According to r²SCAN+D3(BJ), SnSe2 [Fd-3m, No. 227] (remark: doubtful) has an Im(ñ) at 589 nm of 0.299.